Relaxed structures from a DFT study of these cases:
- an O vacancy with added NH near the interface of amorphous Al2O3 on amorphous SiO2
- an O vacancy near the interface of amorphous Al2O3 on amorphous SiO2

They can include metastable forms and reference structures, such as a clean host or a free molecule. Learned potentials proposed many of the starting structures, and made any amorphous part.

A periodic cell (Al52HNO147Si35), relaxed in r2SCAN:
236
Lattice="11 0 0 0 11 0 0 0 24.3453" pbc="T T T"
Al 2.404 8.469 0.006
Al 5.359 0.999 0.12
Al 2.518 2.9 0.075
O 2.866 6.346 0.123
Si 7.191 7.443 0.184
O 1.056 1.956 0.342
O 4.221 8.696 0.305
Si 8.952 5.185 0.415
O 4.084 2.162 0.484
Al 6.032 4.82 0.542
O 2.447 10.317 0.589
Al 0.933 0.219 0.757
Al 10.538 2.833 0.838
O 7.69 4.379 1.121
O 6.127 6.563 1.094
O 9.446 1.575 1.175
Al 9.902 7.776 1.211
O 8.147 8.35 1.187
Al 3.904 9.961 1.623
O 5.173 0.177 1.712
O 2.627 3.721 1.676
O 9.567 6.066 1.675
O 1.885 8.032 1.655
Al 2.386 6.34 1.843
O 5.455 4.128 2.03
Al 4.167 2.997 2.15
O 10.918 3.586 2.391
O 0.67 10.884 2.507
Al 8.508 1.337 2.569
O 10.561 8.549 2.582
Al 5.489 6.819 2.806
O 5.818 8.521 2.824
Al 7.438 9.147 2.755
O 7.522 10.887 2.779
O 1.224 5.571 2.916
Al 1.304 9.194 2.903
Al 7.158 4.157 2.985
Al 10.327 5.178 3.047
O 3.753 6.461 3.012
O 7.079 2.316 3.097
Al 1.542 3.728 3.118
Al 5.92 0.88 3.245
O 3.098 9.836 3.181
O 4.407 1.975 3.561
O 8.775 4.405 3.738
O 6.41 5.676 3.831
Al 0.306 0.903 3.894
O 1.576 2.093 3.945
O 9.617 1.471 3.962
O 8.394 8.437 4.028
O 2.909 4.054 4.239
Al 10.208 8.053 4.294
O 10.22 6.315 4.394
Al 3.141 5.749 4.568
O 0.961 8.633 4.564
O 5.526 10.814 4.649
Al 3.839 10.261 4.714
Al 3.168 2.361 4.918
Al 9.409 2.521 5.384
Al 9.192 5.244 5.443
O 0.226 10.99 5.439
O 3.001 0.596 5.536
O 10.755 3.659 5.483
O 4.48 5.636 5.651
Al 6.255 5.956 5.693
Al 7.83 8.254 5.719
O 3.505 8.812 5.686
O 2.081 6.529 5.761
O 7.986 6.453 5.9
O 8.371 3.726 6.148
O 6.064 7.758 6.117
Al 1.787 8.316 6.091
O 9.834 8.508 6.116
O 7.944 10.082 6.08
Al 6.457 0.051 6.195
Al 9.657 10.549 6.394
Al 1.599 0.279 6.541
O 6.522 1.709 6.487
O 3.461 3.028 6.628
O 9.505 1.346 6.703
Al 4.701 8.526 6.927
O 6.114 4.611 6.998
O 10.229 5.695 6.99
Al 4.374 4.551 7.131
Al 7.081 3.165 7.167
Al 10.858 4.085 7.176
O 1.746 9.747 7.343
O 5.579 10.014 7.263
Al 1.976 6.042 7.458
Al 10.215 7.366 7.462
O 1.232 1.577 7.664
O 1.502 4.356 7.701
O 0.986 7.487 7.759
O 3.62 5.968 8.1
Al 2.49 2.88 8.226
O 10.055 10.538 8.155
Al 10.494 1.363 8.321
O 10.075 3.139 8.464
O 9.011 8.03 8.619
O 3.974 8.762 8.579
O 8.282 5.416 8.817
O 4.183 3.708 8.93
O 7.205 3.044 8.985
Al 2.334 9.34 8.999
Al 5.706 9.621 9
Al 8.952 9.698 9.248
Al 7.809 6.934 9.348
O 7.331 10.376 9.33
Al 8.797 3.92 9.442
H 1.317 5.073 9.35
O 6.287 7.909 9.539
O 5.058 0.156 9.711
O 1.975 2.687 9.942
Al 5.738 3.619 9.859
Al 3.759 5.486 9.889
O 2.412 10.816 10.01
O 10.833 1.053 10.174
N 1.815 5.414 10.163
O 5.572 5.284 10.376
O 1.856 8.204 10.393
Al 6.669 0.681 10.497
Al 1.57 1.214 10.812
O 8.286 1.276 10.914
O 9.521 9.906 10.857
O 9.63 4.11 10.964
O 4.06 6.95 11.012
O 7.801 6.792 11.123
Al 4.01 10.857 11.099
Si 9.64 0.457 11.201
O 5.841 2.443 11.202
Al 0.902 6.677 11.155
Al 5.917 6.966 11.169
Al 1.647 3.895 11.319
O 10.333 7.298 11.286
Si 3.022 8.057 11.56
O 3.317 4.042 11.901
O 5.825 10.922 11.928
O 3.728 9.375 11.971
O 3.048 0.977 12.102
O 0.928 2.419 12.215
Si 9.024 7.095 12.181
O 7.491 4.014 12.406
Si 9.076 4.296 12.461
O 0.884 5.152 12.505
O 10.165 0.674 12.717
Si 6.362 2.947 12.71
O 2.042 7.283 12.658
O 6.006 7.725 12.772
O 9.213 5.771 13.091
O 8.56 8.274 13.173
Si 10.768 2.048 13.333
Si 6.072 0.211 13.501
O 9.735 3.252 13.48
Si 3.667 3.914 13.463
O 6.841 1.649 13.556
O 5.266 3.78 13.567
Si 3.196 1.026 13.743
Si 1.668 5.972 13.658
Si 7.054 8.387 13.802
O 6.845 9.978 14.144
O 4.623 0.432 14.184
O 3.046 2.583 14.172
O 2.985 5.213 14.212
O 2.081 0.11 14.462
O 0.671 6.506 14.77
O 0.175 1.758 14.86
O 7.029 7.682 15.258
Si 1.036 0.616 15.6
Si 10.97 6.546 16.226
O 0.151 10.411 16.163
O 9.797 5.447 16.426
O 10.328 8.007 16.473
O 1.847 1.273 16.81
Si 6.857 7.814 16.85
O 5.388 7.245 17.214
O 1.144 6.262 17.28
O 7.076 9.393 17.305
Si 10.658 9.362 17.289
O 8.159 1.164 17.614
O 7.794 6.712 17.578
O 1.671 3.712 17.672
Si 8.846 5.508 17.754
O 8.216 3.997 17.942
O 3.179 8.267 17.869
Si 1.857 2.184 18.123
O 9.415 9.946 18.112
Si 7.937 10.568 18.09
Si 1.855 5.205 18.258
O 3.417 5.643 18.266
Si 4.207 7.072 18.266
O 0.729 9.033 18.433
Si 8.022 2.508 18.59
O 3.283 2.008 18.872
O 9.768 6.046 18.983
Si 2.231 8.986 18.956
O 0.735 1.635 19.186
O 6.531 2.291 19.223
O 2.725 10.483 19.191
O 7.246 10.756 19.555
O 1.12 5.211 19.71
O 4.725 7.262 19.805
Si 3.337 0.77 19.921
O 9.061 2.426 19.858
Si 6.343 0.97 20.167
O 4.837 0.453 20.29
Si 10.681 5.724 20.286
O 2.349 8.114 20.315
Si 0.781 1.353 20.802
Si 3.683 7.526 21.028
O 9.728 4.698 21.087
O 2.358 1.14 21.182
Si 9.611 3.123 21.233
O 10.909 0.108 21.321
O 0.012 6.836 21.375
O 0.124 2.623 21.543
O 6.697 1.37 21.657
O 3.391 6.193 21.871
O 4.332 8.639 22.002
O 9.91 8.946 22.179
O 8.65 2.791 22.483
Si 0.048 7.864 22.609
Si 10.093 10.487 22.595
O 8.653 0.176 22.819
Si 7.745 1.504 22.861
O 1.548 8.407 22.875
O 2.528 4.051 23.173
Si 3.447 5.362 23.254
Si 5.088 9.157 23.303
O 5.168 10.729 23.333
O 6.51 8.381 23.445
O 4.982 4.922 23.564
O 8.094 6.263 23.845
O 10.862 10.492 24
O 10.59 7.325 24.066
O 6.879 1.762 24.195
O 10.062 4.212 24.214

A periodic cell (Al52HNO147Si35, charge +2), relaxed in HSE06:
236
Lattice="11 0 0 0 11 0 0 0 24.3453" pbc="T T T"
Al 5.415 1.073 0.068
Al 2.465 2.839 0.092
O 0.914 2.026 0.278
Si 7.038 7.473 0.299
O 3.934 8.948 0.267
O 3.035 6.076 0.391
O 4.085 2.16 0.472
Si 8.823 5.239 0.482
Al 5.941 4.861 0.63
O 2.158 10.609 0.664
Al 0.464 0.401 0.895
Al 10.497 2.926 0.879
O 7.594 4.427 1.232
O 5.992 6.592 1.235
Al 9.847 7.8 1.165
O 8.077 8.355 1.24
O 9.686 1.437 1.321
Al 3.696 10.273 1.524
O 1.788 8.13 1.561
O 5.162 0.248 1.696
O 9.495 6.109 1.72
O 2.535 3.5 1.773
Al 2.361 6.48 1.913
Al 4.129 2.92 2.149
O 5.373 4.107 2.102
O 10.842 3.632 2.463
Al 8.543 1.296 2.627
O 10.501 8.528 2.574
O 0.515 10.923 2.638
Al 7.465 9.117 2.822
Al 1.225 9.27 2.829
O 7.536 10.865 2.807
O 1.182 5.619 2.932
Al 7.064 4.148 3.036
Al 5.385 6.83 2.957
O 7.093 2.296 3.073
Al 10.259 5.223 3.075
O 5.9 8.459 3.076
O 3.032 9.972 3.123
Al 5.929 0.885 3.229
Al 1.495 3.771 3.164
O 3.625 6.608 3.239
O 4.353 1.972 3.624
O 8.674 4.471 3.788
Al 0.254 0.936 4.026
O 6.218 5.594 3.985
O 9.553 1.464 4.089
O 1.489 2.151 4.085
O 8.448 8.409 4.102
Al 10.228 8.003 4.3
O 2.8 4.143 4.361
O 10.214 6.265 4.517
O 0.983 8.596 4.457
Al 3.834 10.371 4.625
O 5.54 10.831 4.633
Al 2.998 5.821 4.748
Al 3.092 2.418 4.976
Al 9.299 2.438 5.542
Al 9.097 5.168 5.464
O 0.234 10.918 5.517
O 2.983 0.605 5.593
O 10.602 3.626 5.644
O 3.518 8.896 5.588
Al 7.718 8.183 5.694
Al 6.112 5.927 5.786
O 4.271 5.78 5.95
Al 1.845 8.432 5.928
O 7.899 6.408 5.982
O 1.897 6.671 6.104
O 6 7.737 6.129
O 7.961 9.964 6.133
Al 6.5 0.007 6.155
O 8.251 3.686 6.231
O 10.006 8.459 6.199
O 6.559 1.658 6.44
Al 9.683 10.413 6.458
Al 1.605 0.221 6.592
O 3.322 3.087 6.683
O 9.486 1.213 6.796
Al 4.678 8.595 6.854
O 5.979 4.595 7.092
Al 6.933 3.12 7.193
O 9.954 5.593 7.184
O 5.584 10.029 7.232
Al 10.707 4.005 7.333
Al 4.223 4.573 7.34
O 1.705 9.583 7.362
Al 10.082 7.302 7.53
O 1.21 1.487 7.733
Al 1.797 6.011 7.748
O 1.319 4.332 7.875
O 10.067 10.399 8.236
Al 2.394 2.876 8.269
H 8.827 5.243 8.305
Al 10.488 1.23 8.366
O 3.345 5.834 8.518
O 0.592 7.117 8.506
O 4.01 8.771 8.523
O 9.953 2.976 8.593
O 8.836 7.925 8.655
O 4.11 3.54 8.945
O 7.048 2.961 8.997
Al 2.475 9.472 9.005
Al 5.714 9.647 8.968
O 8.333 5.196 9.158
O 7.325 10.446 9.241
Al 8.862 9.635 9.271
Al 7.671 6.839 9.46
O 5.09 0.227 9.62
O 6.26 7.947 9.61
Al 8.694 3.368 9.817
Al 5.605 3.65 9.859
O 2.516 10.957 9.93
O 1.777 2.756 9.965
O 10.925 0.932 10.229
Al 6.694 0.818 10.312
O 5.566 5.343 10.336
Al 3.603 5.383 10.322
Al 0.638 7.129 10.303
O 1.902 8.393 10.381
O 8.44 1.534 10.569
N 1.555 5.571 10.739
Al 1.653 1.24 10.859
O 9.289 9.999 10.903
O 10.054 3.967 11.047
Al 0.931 3.812 11.113
Al 4.127 10.968 11.055
Si 9.63 0.52 11.162
O 5.875 2.459 11.158
O 7.734 6.755 11.203
O 3.99 6.964 11.161
Al 5.828 7.04 11.225
O 10.239 7.441 11.194
O 3.542 4.139 11.637
Si 2.998 8.152 11.641
O 5.989 0.022 11.814
O 3.832 9.454 11.807
O 3.124 1.071 12.027
O 7.783 3.865 11.968
O 1.188 5.299 12.214
Si 9.007 7.145 12.17
O 0.881 2.367 12.29
Si 9.276 4.294 12.477
Si 6.52 3.011 12.572
O 9.914 0.794 12.713
O 5.983 7.839 12.773
O 2.12 7.627 12.887
O 9.329 5.783 12.993
Si 3.876 4.085 13.204
O 8.55 8.248 13.221
O 5.509 3.993 13.344
Si 6.209 0.306 13.4
O 7.008 1.745 13.442
Si 10.722 2.002 13.425
Si 1.86 6.163 13.522
O 9.821 3.325 13.609
Si 3.329 1.201 13.666
Si 7.033 8.45 13.822
O 3.219 5.395 13.924
O 4.761 0.591 14.044
O 3.265 2.785 13.968
O 6.923 10.066 14.081
O 2.227 0.297 14.388
O 0.73 6.202 14.62
O 0.124 1.592 14.9
O 6.912 7.738 15.248
Si 1.157 0.55 15.587
O 0.443 10.208 16.045
Si 0.099 6.373 16.119
O 9.901 5.316 16.348
O 10.521 7.865 16.323
O 1.898 1.242 16.801
Si 6.9 7.774 16.863
O 1.3 6.096 17.132
Si 10.815 9.217 17.165
O 7.149 9.34 17.305
O 7.923 6.653 17.404
O 5.5 7.161 17.361
O 8.251 1.105 17.525
Si 8.925 5.426 17.657
O 1.709 3.603 17.764
O 8.27 3.93 17.854
O 3.257 8.137 17.93
O 9.542 9.884 17.867
Si 8.071 10.512 18.012
Si 1.924 2.073 18.17
Si 1.948 5.122 18.237
O 3.514 5.521 18.272
Si 4.282 6.956 18.362
O 0.796 8.893 18.386
Si 8.104 2.441 18.51
O 3.369 1.887 18.863
O 9.824 5.979 18.89
Si 2.279 8.874 18.973
O 0.833 1.453 19.218
O 6.627 2.2 19.159
O 2.769 10.373 19.194
O 7.445 10.708 19.507
O 1.191 5.268 19.663
O 9.167 2.366 19.754
Si 3.442 0.643 19.901
O 4.721 7.122 19.923
Si 6.455 0.87 20.088
O 4.962 0.299 20.167
Si 10.723 5.696 20.209
O 2.35 8.035 20.351
Si 0.905 1.244 20.845
O 9.823 4.624 20.996
Si 9.709 3.052 21.13
Si 3.668 7.477 21.112
O 2.493 1.034 21.184
O 10.959 6.816 21.316
O 0.068 0.033 21.501
O 0.212 2.55 21.477
O 6.747 1.275 21.597
O 4.293 8.69 21.986
O 3.365 6.236 22.07
O 9.839 8.905 22.159
O 8.725 2.738 22.368
Si 10.952 7.794 22.574
Si 10.101 10.405 22.648
Si 7.794 1.491 22.777
O 8.716 0.18 22.851
O 1.429 8.386 22.881
O 2.548 4 23.212
Si 4.943 9.243 23.318
O 5.095 10.812 23.316
Si 3.483 5.295 23.376
O 5.042 4.846 23.558
O 6.317 8.435 23.625
O 7.914 6.288 23.941
O 10.457 7.238 24.019
O 6.966 1.764 24.14
O 10.753 10.279 24.137
O 9.873 4.216 24.269
Al 2.101 8.922 24.332

A periodic cell (Al52HNO147Si35, charge +1, net moment 1 μB), relaxed in HSE06:
236
Lattice="11 0 0 0 11 0 0 0 24.3453" pbc="T T T"
Al 2.371 8.461 0.027
Al 5.377 1.037 0.109
Al 2.496 2.909 0.126
O 2.891 6.348 0.207
Si 7.126 7.436 0.266
O 4.168 8.76 0.35
O 1.025 1.982 0.382
O 4.067 2.158 0.504
Si 8.908 5.187 0.469
Al 6.011 4.83 0.599
O 2.336 10.338 0.6
Al 0.821 0.252 0.768
Al 10.517 2.846 0.895
O 7.659 4.386 1.198
O 6.064 6.563 1.189
Al 9.866 7.776 1.209
O 8.109 8.33 1.248
O 9.49 1.544 1.266
Al 3.814 10.09 1.568
O 5.163 0.219 1.723
O 9.558 6.071 1.712
O 1.856 8.027 1.671
O 2.622 3.68 1.764
Al 2.388 6.361 1.921
O 5.434 4.097 2.073
Al 4.165 2.947 2.171
O 10.91 3.6 2.451
O 0.615 10.9 2.532
Al 8.514 1.305 2.628
O 10.534 8.535 2.586
Al 7.452 9.113 2.82
Al 1.274 9.227 2.846
O 7.524 10.858 2.825
Al 5.439 6.796 2.913
Al 7.121 4.13 3.022
O 1.219 5.583 2.994
O 5.869 8.457 2.998
O 7.079 2.291 3.125
Al 10.305 5.179 3.079
Al 1.53 3.729 3.183
O 3.691 6.484 3.165
O 3.073 9.909 3.15
Al 5.926 0.876 3.258
O 4.373 1.977 3.625
O 8.737 4.425 3.761
Al 0.291 0.889 3.943
O 6.316 5.597 3.925
O 9.601 1.442 4.042
O 1.547 2.089 4.025
O 8.439 8.385 4.077
Al 10.235 7.994 4.299
O 2.806 4.087 4.393
O 10.23 6.257 4.488
O 1 8.576 4.48
O 5.543 10.809 4.648
Al 3.009 5.78 4.72
Al 3.856 10.316 4.658
Al 3.126 2.372 4.994
Al 9.141 5.148 5.449
Al 9.371 2.433 5.494
O 0.248 10.899 5.461
O 2.997 0.565 5.59
O 10.666 3.627 5.609
O 3.559 8.836 5.602
Al 6.17 5.912 5.738
Al 7.786 8.172 5.714
O 4.352 5.723 5.816
Al 1.886 8.381 5.939
O 7.941 6.382 5.952
O 1.95 6.623 6.085
O 6.051 7.715 6.126
O 7.969 9.974 6.106
O 8.285 3.652 6.168
O 9.947 8.437 6.159
Al 6.5 10.987 6.176
Al 9.686 10.424 6.42
O 6.538 1.637 6.457
Al 1.602 0.19 6.575
O 9.514 1.212 6.747
O 3.404 3.029 6.703
Al 4.712 8.533 6.883
O 6.03 4.575 7.031
O 9.998 5.582 7.138
Al 6.978 3.105 7.159
O 5.601 9.987 7.246
Al 10.787 4.014 7.306
Al 4.28 4.571 7.259
O 1.708 9.557 7.341
Al 10.098 7.29 7.506
O 1.231 1.478 7.7
O 1.411 4.327 7.829
Al 1.882 6.019 7.787
H 8.761 5.268 8.173
O 10.066 10.399 8.188
Al 10.508 1.233 8.337
Al 2.438 2.86 8.286
O 3.542 5.91 8.313
O 0.621 7.155 8.422
O 9.981 2.979 8.512
O 4.001 8.756 8.524
O 8.835 7.938 8.603
O 7.085 2.971 8.963
O 4.132 3.642 8.985
O 8.279 5.226 9.027
Al 2.446 9.412 9.015
Al 5.702 9.616 8.99
Al 8.873 9.637 9.245
O 7.311 10.41 9.269
Al 7.688 6.854 9.432
O 6.246 7.911 9.599
O 5.063 0.171 9.667
Al 8.741 3.392 9.732
Al 5.675 3.623 9.858
O 1.892 2.7 9.974
O 2.475 10.882 9.959
Al 3.68 5.363 10.14
O 10.902 0.944 10.169
N 1.713 5.455 10.24
Al 0.679 6.985 10.246
Al 6.672 0.762 10.379
O 5.578 5.288 10.382
O 1.897 8.303 10.359
O 8.401 1.496 10.563
Al 1.617 1.212 10.85
O 9.333 9.982 10.866
O 9.819 3.99 10.998
Si 9.624 0.518 11.128
O 4.002 6.902 11.117
O 10.261 7.334 11.111
Al 4.075 10.868 11.092
O 5.887 2.446 11.172
O 7.751 6.734 11.166
Al 5.843 6.987 11.236
Al 1.495 3.903 11.325
Si 2.96 8.033 11.642
O 3.336 4.13 11.718
O 3.767 9.355 11.857
O 5.934 10.973 11.859
O 3.104 0.991 12.061
Si 9.041 7.103 12.131
O 0.919 2.309 12.246
O 7.648 3.959 12.238
Si 9.229 4.296 12.473
Si 6.444 3.003 12.647
O 0.95 4.979 12.623
O 9.94 0.777 12.673
O 2.031 7.415 12.788
O 6.011 7.782 12.789
O 9.309 5.792 13.023
O 8.579 8.263 13.137
Si 3.728 4.047 13.31
Si 6.155 0.265 13.443
Si 10.734 2.017 13.362
O 5.343 3.921 13.38
O 6.915 1.713 13.498
O 9.797 3.292 13.573
Si 1.68 6.018 13.589
Si 3.275 1.118 13.699
Si 7.085 8.425 13.797
O 3.154 2.697 14.018
O 4.707 0.513 14.103
O 3.103 5.338 14.062
O 6.918 10.032 14.088
O 2.19 0.21 14.451
O 0.702 6.445 14.771
O 0.113 1.601 14.852
O 7.035 7.741 15.252
Si 1.108 0.586 15.602
Si 0.004 6.521 16.21
O 0.36 10.301 16.166
O 9.823 5.431 16.423
O 10.354 7.981 16.46
O 1.853 1.341 16.787
Si 6.88 7.843 16.852
O 1.171 6.267 17.279
O 5.415 7.292 17.252
Si 10.722 9.32 17.279
O 7.12 9.414 17.3
O 7.816 6.721 17.538
O 8.166 1.191 17.576
O 1.708 3.738 17.703
Si 8.856 5.512 17.731
O 8.201 4.012 17.913
O 3.208 8.292 17.926
O 9.477 10.007 18.016
Si 1.881 2.207 18.127
Si 7.988 10.596 18.057
Si 1.884 5.234 18.269
O 3.444 5.67 18.284
Si 4.236 7.095 18.301
O 0.72 8.96 18.48
Si 8.022 2.525 18.558
O 3.312 1.993 18.85
O 9.761 6.041 18.972
Si 2.224 8.976 18.999
O 0.765 1.655 19.189
O 6.538 2.291 19.198
O 2.66 10.491 19.224
O 7.311 10.779 19.53
O 1.136 5.258 19.713
O 9.07 2.447 19.817
Si 3.349 0.765 19.905
O 4.742 7.254 19.851
Si 6.353 0.958 20.121
O 4.856 0.401 20.21
Si 10.684 5.742 20.267
O 2.367 8.116 20.363
Si 0.813 1.361 20.799
O 9.758 4.702 21.075
Si 3.696 7.519 21.063
O 2.397 1.18 21.175
Si 9.613 3.13 21.194
O 10.973 0.098 21.332
O 10.978 6.857 21.364
O 0.108 2.604 21.54
O 6.649 1.358 21.63
O 3.401 6.206 21.939
O 4.322 8.636 22.051
O 9.888 8.965 22.163
O 8.616 2.823 22.423
Si 10.994 7.863 22.606
Si 10.087 10.504 22.564
O 8.66 0.223 22.75
Si 7.727 1.53 22.796
O 1.492 8.377 22.924
O 2.505 4.08 23.253
Si 3.446 5.373 23.314
Si 5.057 9.175 23.344
O 5.129 10.746 23.369
O 6.464 8.39 23.538
O 4.973 4.914 23.621
O 8.005 6.243 23.923
O 10.49 7.314 24.048
O 10.79 10.499 24.006
O 6.895 1.776 24.158
O 9.996 4.195 24.272

A periodic cell (Al52HNO147Si35), relaxed in HSE06:
236
Lattice="11 0 0 0 11 0 0 0 24.3453" pbc="T T T"
Al 2.377 8.44 0.034
Al 5.36 1.018 0.116
Al 2.505 2.92 0.133
O 2.881 6.353 0.191
Si 7.126 7.433 0.245
O 4.179 8.733 0.346
O 1.046 1.97 0.359
Si 8.893 5.17 0.407
O 4.081 2.175 0.498
Al 5.996 4.836 0.582
O 2.364 10.313 0.594
Al 0.858 0.237 0.753
Al 10.518 2.824 0.843
O 7.646 4.37 1.135
O 9.463 1.539 1.19
O 6.067 6.561 1.169
Al 9.849 7.774 1.216
O 8.093 8.322 1.241
O 9.551 6.051 1.634
Al 3.825 10.041 1.595
O 5.138 0.212 1.724
O 1.867 8.016 1.683
O 2.642 3.708 1.756
Al 2.39 6.337 1.917
O 5.439 4.119 2.07
Al 4.174 2.959 2.171
O 10.923 3.563 2.392
O 0.615 10.883 2.503
Al 8.512 1.281 2.568
O 10.52 8.543 2.582
Al 7.414 9.112 2.821
O 7.494 10.855 2.771
O 1.2 5.551 2.934
Al 5.445 6.794 2.905
O 5.811 8.477 2.942
Al 1.256 9.212 2.857
Al 7.135 4.126 2.988
Al 10.324 5.162 2.98
O 7.09 2.287 3.087
Al 5.93 0.879 3.248
Al 1.524 3.701 3.179
O 3.699 6.452 3.156
O 3.069 9.896 3.168
O 4.416 2.003 3.621
O 8.763 4.399 3.679
Al 0.322 0.895 3.919
O 1.657 2.016 3.884
O 6.375 5.629 3.91
O 9.599 1.369 3.969
O 8.392 8.41 4.075
O 10.169 6.285 4.309
Al 10.196 8.014 4.316
O 2.773 4.083 4.415
O 0.972 8.584 4.497
Al 3.051 5.768 4.739
Al 3.866 10.315 4.671
O 5.551 10.855 4.671
Al 3.154 2.355 4.978
Al 9.134 5.207 5.331
Al 9.413 2.388 5.407
O 10.879 3.326 5.401
O 0.25 10.919 5.452
O 2.99 0.555 5.59
O 3.57 8.831 5.6
Al 6.228 5.957 5.741
O 4.417 5.718 5.79
Al 7.896 8.234 5.787
Al 1.882 8.366 5.939
O 8.008 6.407 5.994
O 8.388 3.666 6.059
O 2.009 6.62 6.053
O 6.111 7.747 6.14
O 7.979 10.058 6.096
Al 6.509 0.048 6.218
O 9.838 8.361 6.163
Al 9.696 10.45 6.43
Al 1.596 0.172 6.583
O 6.571 1.687 6.59
O 9.5 1.254 6.737
O 3.523 2.978 6.676
O 10.311 5.496 6.704
Al 4.739 8.543 6.874
Al 10.975 3.936 7.011
O 6.104 4.607 6.992
Al 7.116 3.186 7.146
Al 4.347 4.56 7.243
O 1.701 9.531 7.334
O 5.604 10.012 7.253
Al 9.82 6.929 7.588
O 1.273 1.474 7.7
O 1.547 4.257 7.671
Al 1.861 5.995 7.743
O 10.12 10.495 8.169
Al 10.512 1.326 8.329
Al 2.536 2.812 8.254
O 3.545 5.883 8.281
O 10.137 3.129 8.371
O 0.486 7.001 8.402
O 8.76 8.131 8.494
O 3.999 8.749 8.501
O 8.734 5.713 8.734
O 7.352 3.317 8.946
O 4.255 3.63 8.963
Al 2.435 9.38 9.004
Al 5.708 9.606 8.994
Al 8.928 9.723 9.205
Al 8.973 4.062 9.333
O 7.313 10.393 9.314
H 1.268 4.791 9.449
Al 7.759 7.01 9.404
O 6.227 7.917 9.609
O 5.047 0.1 9.728
Al 5.828 3.647 9.846
O 1.981 2.693 9.957
O 2.428 10.84 9.973
Al 3.696 5.318 10.093
O 10.831 1.037 10.164
N 1.679 5.361 10.183
Al 0.655 6.905 10.206
O 1.887 8.215 10.295
O 5.605 5.287 10.38
Al 6.659 0.634 10.521
Al 1.583 1.213 10.808
O 9.518 9.875 10.81
O 8.285 1.222 10.898
O 9.725 4.142 10.889
O 5.923 2.408 11.121
O 7.771 6.723 11.128
O 3.991 6.857 11.077
O 10.289 7.277 11.143
Al 4.02 10.804 11.125
Si 9.643 0.417 11.184
Al 5.848 6.954 11.198
Al 1.594 3.899 11.405
Si 2.922 7.956 11.603
O 3.383 4.122 11.752
O 3.675 9.294 11.881
O 5.802 10.902 11.945
O 3.088 0.957 12.084
Si 9.049 7.064 12.128
O 0.945 2.312 12.2
O 7.573 3.991 12.284
Si 9.159 4.278 12.39
Si 6.443 2.94 12.628
O 10.162 0.608 12.7
O 1.997 7.306 12.734
O 0.97 4.837 12.766
O 6.004 7.739 12.768
O 9.293 5.747 13.026
O 8.567 8.228 13.131
Si 10.769 1.983 13.31
Si 3.742 4.016 13.348
O 9.724 3.176 13.393
O 5.338 3.814 13.418
Si 6.094 0.223 13.504
O 6.881 1.652 13.506
Si 1.695 5.955 13.622
Si 3.245 1.097 13.715
Si 7.069 8.384 13.78
O 3.112 2.676 14.037
O 3.146 5.324 14.103
O 6.881 9.983 14.115
O 4.662 0.496 14.195
O 2.138 0.199 14.459
O 0.138 1.716 14.846
O 0.749 6.457 14.808
O 7.021 7.697 15.242
Si 1.065 0.634 15.591
Si 0.01 6.544 16.218
O 0.257 10.381 16.155
O 9.832 5.448 16.431
O 10.352 8.006 16.445
O 1.836 1.342 16.793
Si 6.87 7.828 16.835
O 1.145 6.309 17.329
O 5.408 7.28 17.252
O 7.106 9.405 17.278
Si 10.696 9.352 17.262
O 7.809 6.718 17.541
O 8.158 1.183 17.576
O 1.71 3.764 17.677
Si 8.857 5.516 17.732
O 8.211 4.01 17.912
O 3.217 8.321 17.919
O 9.448 9.985 18.044
Si 7.964 10.585 18.048
Si 1.875 2.235 18.11
Si 1.866 5.249 18.28
O 3.425 5.691 18.301
Si 4.226 7.11 18.302
O 0.727 9.005 18.439
Si 8.021 2.521 18.553
O 3.305 2.018 18.837
O 9.751 6.049 18.981
Si 2.22 9.001 18.982
O 0.757 1.709 19.182
O 6.536 2.294 19.195
O 2.648 10.515 19.23
O 7.273 10.768 19.513
O 1.114 5.228 19.723
O 9.062 2.441 19.817
Si 3.335 0.794 19.897
O 4.731 7.272 19.85
Si 6.341 0.96 20.115
O 4.837 0.425 20.207
Si 10.667 5.735 20.278
O 2.35 8.127 20.34
Si 0.804 1.4 20.787
O 9.717 4.705 21.072
Si 3.674 7.53 21.057
O 2.387 1.221 21.165
Si 9.588 3.132 21.197
O 10.965 0.125 21.285
O 10.981 6.838 21.381
O 0.09 2.627 21.545
O 6.648 1.339 21.623
O 3.38 6.207 21.919
O 4.307 8.638 22.046
O 9.925 8.982 22.112
O 8.588 2.815 22.418
Si 10.107 10.518 22.531
Si 0.009 7.878 22.599
O 8.669 0.213 22.727
Si 7.72 1.507 22.797
O 1.516 8.365 22.914
O 2.498 4.08 23.243
Si 3.432 5.378 23.299
Si 5.051 9.168 23.341
O 5.118 10.738 23.361
O 6.463 8.388 23.514
O 4.961 4.923 23.599
O 7.998 6.247 23.876
O 10.484 7.372 24.042
O 10.835 10.525 23.953
O 6.885 1.74 24.154
O 9.992 4.18 24.219
